r²SCAN run on amorphous Ga-Zn oxide (Ga:Zn = 1:1), O atom (bonded to 2 Ga and 1 Zn at 1.83 to 1.95 Å) (the higher in coupling of 2 such), defect-free, quenched sample 3 (remark: such values missed their lab check; a learned potential made the glass) finished: quadrupole coupling C_Q of ¹⁷O = 5.10 MHz, field-gradient asymmetry η = 0.79
r²SCAN run on amorphous GaZnO_x (Ga/Zn = 2/1), O atom (bonded to 1 Ga and 2 Zn at 1.82 to 1.94 Å), quenched, defect-free, sample ID 3 (remark: such values missed their lab check; a learned potential made the glass) finished: quadrupole coupling C_Q of ¹⁷O = 4.14 MHz, field-gradient asymmetry η = 0.85